First-principles data

Calculations on AuMn3N [P-4m2] (biaxial ε∥ = +1.5%, (110) plane) with DFT (r2SCAN) yield a strain normal to the (110) plane of -1.116 %.
With PBE0-1/3, we obtain for CaSbSe3 [R-3] (at the lattice parameters of CaSbS3) a calculated band gap of 3.08 eV.
Calculations on Mo6Ta5W [Immm] with hybrid DFT (HSE06) yield a volume of 16.3 Å³/atom.
With r2SCAN+D3(BJ), we obtain for C6H14N4O6 [P21/c] (+3% biaxial strain in the (100) plane) an energy relative to the unstrained cell of 1.032 meV/atom and a mean in-plane stress, positive in tension of 0.652 GPa.
Calculations on At2HLa [R3m] with HSE06+D3 yield a calculated band gap of 3.63 eV.
Calculations on ordered CdS0.2Se0.2Te0.6 [R3m] (ordered R3m structure with 7% unlike-atom pairs) with DFT (PBEsol) (remark: doubtful: the gap is so narrow that the bands may be crossed or inverted) yield a calculated band gap of 0.07 eV.
Calculations on Sr4MgZn3Ge4 [Imm2] with DFT (PBEsol) yield a formation energy of -0.52 eV/atom.
With HSEsol, we obtain for CCl3F3Ge [C2/m] (remark: doubtful) a mean electron effective mass of 2.38 m_e.
With WC, we obtain for Sc5SiTe4 [I4/m] (biaxial ε∥ = +4.5%, (001) plane) a density of states within about 0.2 eV of the Fermi level of 0.642 states/eV per atom.
Calculations on Ge4Ni3PtRh4 [P-43m] (pressure: 9 GPa) with DFT (r2SCAN) yield a lattice constant a of 5.536 Å, a density of 10.51 g/cm³, a mean distance to the nearest neighbour of 2.382 Å, a shortest distance from Pt to its first shell of neighbours of 2.443 Å, a longest distance from Pt to its first shell of neighbours of 2.443 Å and a change in volume of -4.208 %.
Calculations on ordered Hf0.5Ti2.5Ge2 [P4/m] with PET-OMat-S (machine-learned potential) (remark: without LO-TO splitting) yield a highest zone-center phonon frequency of 297 cm-1.
With hybrid DFT (HSE06), we obtain for AsGa4In3P6 [R3m] a calculated band gap of 1.50 eV.
Calculations on CrF2Sn2Te2 [P-4m2] (biaxial ε∥ = +3%, (001) plane) with hybrid DFT (HSE06) (remark: not the ground state) yield a largest spin moment on one atom of 3.863 μB.
Calculations on Na3NbSe2Te2 [Fmm2] with optB88-vdW yield a calculated smallest direct gap of 0.727 eV.
With r2SCAN+D3(BJ)-ATM, we obtain for C8H14O6Se2 [P-1] a calculated band gap of 4.84 eV.
With DFT (r2SCAN), we obtain for chromium titanium aluminum carbide [P6_3/mmc] ([11-20], [0001] shear strain component = +2.25%) a density of states within about 0.4 eV of the Fermi level of 0.508 states/eV per atom, a spin polarisation near the Fermi level of 31.06 % and a largest spin moment on one atom of 1.568 μB.